Calculated properties

With r2SCAN, we obtain for an O atom (bonded to 4 Ga; 3.19 Å from the defect) at interstitial H (charge +1; as a hydroxyl; nearest metals In at 2.4 Å, Ga at 2.6 Å, In at 2.7 Å, In at 2.9 Å and Ga at 3.2 Å) in amorphous In-Ga oxide (In:Ga = 3:1) (remark: such values missed their lab check; a learned potential made the glass) a ¹⁷O quadrupole coupling C_Q (eQV_zz/h) of 2.76 MHz and a ηQ of 0.43. Calculations on an O atom (bonded to 3 In and 1 Ga; 2.52 Å from the defect) at an O vacancy holding one H (charge -1; as H on metal; the missing O was bonded to 2 In and 2 Ga; nearest metals Ga at 1.8 Å, Ga at 2.2 Å, In at 2.3 Å, In at 2.3 Å and Ga at 3.4 Å) in In-Ga-Zn oxide (amorphous, 4:1:1 metal atomic ratio) with HSE06 on r2SCAN geometries (remark: such values missed their lab check; a learned potential made the glass; the structure isn't a minimum in HSE06; it may ionize in a larger cell; metals trap two of the electrons, and in HSE06 such forms are almost never as stable as charge +1) yield a ¹⁷O quadrupole coupling C_Q (eQV_zz/h) of 2.68 MHz. Calculations on an O atom (bonded to 2 In and 1 Ga; 3.37 Å from the defect) at an O vacancy holding one H (charge -1; as H on metal; the missing O was bonded to 2 In and 1 Zn; nearest metals In at 1.4 Å, In at 2.4 Å, Zn at 2.6 Å, Ga at 3.1 Å and In at 3.7 Å) in amorphous InGaZnO4 of low density (4.75 g/cm³) with LAK on r2SCAN geometries (remark: such values missed their lab check; a learned potential made the glass; metals trap two of the electrons, and in HSE06 such forms are almost never as stable as charge +1) yield a ¹⁷O quadrupole coupling C_Q (eQV_zz/h) of 4.47 MHz. With r2SCAN, we obtain for an O atom (bonded to 1 Ga and 3 Zn at 1.93 to 2.17 Å) in Ga-Zn-O in the amorphous phase (Ga:Zn at. ratio 1:5) (melt-quench model no. 1, without defects) (remark: such values missed their lab check; a learned potential made the glass) a ¹⁷O quadrupole coupling C_Q (eQV_zz/h) of 3.05 MHz and a ηQ of 0.49. With HSE06 on r2SCAN geometries, we obtain for an O atom (bonded to 1 In and 2 Ga at 1.85 to 2.13 Å) in In-Ga-Zn oxide (amorphous, 1:2:1 metal atomic ratio) (melt-quench model no. 3, without defects) (remark: such values missed their lab check; a learned potential made the glass) a ¹⁷O quadrupole coupling C_Q (eQV_zz/h) of 4.55 MHz. With HSE06 on r2SCAN geometries, we obtain for an O atom (bonded to 2 In and 1 Zn at 1.92 to 2.11 Å) in In-Ga-Zn oxide (amorphous, 3:1:2 metal atomic ratio) (melt-quench model no. 6, without defects) (remark: such values missed their lab check; a learned potential made the glass) a ¹⁷O quadrupole coupling C_Q (eQV_zz/h) of 5.56 MHz. Calculations on an O atom (bonded to 3 In and 1 Zn; 3.59 Å from the defect) at interstitial H (charge +1; as a hydroxyl; nearest metals Ga at 2.3 Å, Zn at 2.4 Å, Ga at 2.7 Å, Zn at 2.9 Å and Ga at 3.6 Å) in amorphous In-Ga-Zn oxide (In:Ga:Zn = 1:1:2) with HSE06 on r2SCAN geometries (remark: such values missed their lab check; a learned potential made the glass) yield a ¹⁷O quadrupole coupling C_Q (eQV_zz/h) of 3.33 MHz. Calculations on an O atom (bonded to 4 Ga; 3.54 Å from the defect) at interstitial H (charge -1; as a hydroxyl; nearest metals Ga at 2.4 Å, In at 2.5 Å, In at 2.8 Å, Ga at 2.9 Å and Ga at 3.0 Å) in In-Ga-O in the amorphous phase (In:Ga at. ratio 1:2) with LAK on r2SCAN geometries (remark: such values missed their lab check; a learned potential made the glass; it may ionize in a larger cell; metals trap two of the electrons, and in HSE06 such forms are almost never as stable as charge +1) yield a ¹⁷O quadrupole coupling C_Q (eQV_zz/h) of 1.83 MHz. With HSE06 on r2SCAN geometries, we obtain for an O atom (bonded to 1 In and 2 Ga; 3.94 Å from the defect) at an O vacancy (charge 0; the missing O was bonded to 1 Ga and 3 Zn; nearest metals Zn at 1.4 Å, Ga at 1.6 Å, Zn at 2.0 Å, Zn at 2.0 Å and Ga at 3.1 Å) in In-Ga-Zn oxide (amorphous, 1:3:2 metal atomic ratio) (remark: such values missed their lab check; a learned potential made the glass) a ¹⁷O quadrupole coupling C_Q (eQV_zz/h) of 5.78 MHz. With HSE06 on r2SCAN geometries, we obtain for an O atom (bonded to 4 In; 3.81 Å from the defect) at interstitial H (charge -1; as H on metal; nearest metals In at 1.8 Å, In at 2.0 Å, In at 2.2 Å, In at 3.0 Å and In at 3.4 Å) in amorphous In2O3 (remark: such values missed their lab check; a learned potential made the glass; usually not the lowest form at this charge; includes a lasting rearrangement of the glass) a ¹⁷O quadrupole coupling C_Q (eQV_zz/h) of -2.28 MHz. Calculations on an O atom (bonded to 3 Ga; 3.98 Å from the defect) at an O vacancy (charge +2; the missing O was bonded to 3 Ga; nearest metals Ga at 2.2 Å, Ga at 2.3 Å, Ga at 2.7 Å, Ga at 3.3 Å and Ga at 3.8 Å) in amorphous form of Ga2O3 with LAK on r2SCAN geometries (remark: such values missed their lab check; a learned potential made the glass) yield a ¹⁷O quadrupole coupling C_Q (eQV_zz/h) of 3.87 MHz. With LAK on r2SCAN geometries, we obtain for an O atom (bonded to 2 In, 1 Ga and 1 Zn; to 2 In and 1 Zn without the defect; 3.42 Å from the defect) at interstitial H (charge -1; as a hydroxyl; nearest metals Zn at 2.5 Å, Ga at 2.5 Å, Zn at 2.5 Å, In at 2.6 Å and In at 2.8 Å) in In-Ga-Zn oxide (amorphous, 3:1:1 metal atomic ratio) (remark: such values missed their lab check; a learned potential made the glass; it may ionize in a larger cell; metals trap two of the electrons, and in HSE06 such forms are almost never as stable as charge +1; includes a lasting rearrangement of the glass) a ¹⁷O quadrupole coupling C_Q (eQV_zz/h) of 2.85 MHz. With r2SCAN, we obtain for an O atom (bonded to 1 In and 3 Ga; to 1 In and 2 Ga without the defect; 2.84 Å from the defect) at interstitial H (charge -1; as H on metal; nearest metals Ga at 1.6 Å, Ga at 1.7 Å, Ga at 2.9 Å, Ga at 3.1 Å and Ga at 3.2 Å) in In-Ga-Zn oxide (amorphous, 1:4:1 metal atomic ratio) (remark: such values missed their lab check; a learned potential made the glass; usually not the lowest form at this charge) a ¹⁷O quadrupole coupling C_Q (eQV_zz/h) of 2.27 MHz and a ηQ of 0.75. With r2SCAN, we obtain for an O atom (bonded to 4 In; 3.73 Å from the defect) at an O vacancy (charge 0; the missing O was bonded to 3 In and 1 Ga; nearest metals In at 1.8 Å, Ga at 1.9 Å, In at 2.6 Å, In at 3.4 Å and In at 3.6 Å) in In-Ga-Zn oxide (amorphous, 2:1:1 metal atomic ratio) (remark: such values missed their lab check; a learned potential made the glass) a ¹⁷O quadrupole coupling C_Q (eQV_zz/h) of 1.45 MHz and a ηQ of 0.12. Calculations on an O atom (bonded to 1 In, 1 Ga and 1 Zn; 3.32 Å from the defect) at an O vacancy holding one H (charge +1; as H on metal; the missing O was bonded to 1 In, 1 Ga and 1 Zn; nearest metals Ga at 1.8 Å, In at 2.1 Å, Zn at 2.4 Å, In at 3.2 Å and Zn at 3.3 Å) in In-Ga-Zn oxide (amorphous, 4:2:3 metal atomic ratio) with LAK on r2SCAN geometries (remark: such values missed their lab check; a learned potential made the glass) yield a ¹⁷O quadrupole coupling C_Q (eQV_zz/h) of 2.20 MHz. With LAK on r2SCAN geometries, we obtain for an O atom (bonded to 2 Ga and 1 Zn; 2.73 Å from the defect) at an O vacancy holding two H (charge 0; as two H on metals; the missing O was bonded to 3 Ga; nearest metals Ga at 1.9 Å, Ga at 2.0 Å, Ga at 2.4 Å, Ga at 3.3 Å and Ga at 3.4 Å) in Ga-Zn-O in the amorphous phase (Ga:Zn at. ratio 2:1) (remark: such values missed their lab check; a learned potential made the glass; the sign means little, as η is near 1) a ¹⁷O quadrupole coupling C_Q (eQV_zz/h) of -3.15 MHz.